Computed values

r2SCAN run on orthorhombic Mg2MoB5 (Amm2), no spin finished: volumetric mass density = 4.08 g/cm^3, cohesive energy Ec = 5.03 eV atom⁻¹, total density of states (TDOS) at EF = 0.25 per eV per atom
GW (G0W0 from r2SCAN) run on LuHfN2Br (R-3m), start: r²SCAN finished: computed energy band gap = 2.74 eV